Calculated properties

Sb single atom on defective free-standing 1H-MoTe2 monolayer with one missing Mo atom was studied in r²SCAN+rVV10 (remark: not checked against measurements; leaving the opening costs more), where its out-of-plane migration barrier through the layer, starting at the deepest site equals 2.10 eV.
1T-HfS2 monolayer, free-standing, with adjacent upper-face and lower-face S vacancies at minimum separation and one Zn atom was studied in RPBE on r²SCAN+rVV10 geometries (remark: not checked against measurements), where its out-of-plane migration barrier through the layer, starting at the deepest site equals 1.30 eV.
1T-SnS2 monolayer, free-standing, with adjacent upper-face and lower-face S vacancies at minimum separation and one Fe atom was studied in HSE06+rVV10 on r²SCAN+rVV10 geometries (remark: not checked against measurements; assumes that the spin changes freely; a lower state that displaces an atom of the sheet isn't counted), where its out-of-plane migration barrier through the layer, starting at the deepest site equals 1.04 eV.
one Nb atom on suspended single-layer 1H-MoSe2 with one O substituting for Se on the upper side was studied in rev-vdW-DF2 on r²SCAN+rVV10 geometries (remark: not checked against measurements; the highest hop lies on one face, not in the crossing; assumes that the spin changes freely; at its deepest site the atom has taken the place of one Mo, which it pushed off; a lower state that displaces an atom of the sheet isn't counted), where its out-of-plane migration barrier through the layer, starting at the deepest site equals 1.89 eV.